Computed values

SiH2I2 adsorbed on Si-terminated IrSi(011) (axes b < a < c) precovered with 2.5 CH2CHCH2 per nm² (1.57 nm² cell) was studied in rev-vdW-DF2 (remark: it may split as it lands), where its I-Si bond length within the adsorbate equals 2.46 Å and its Si-H bond length within the adsorbate equals 1.49 Å.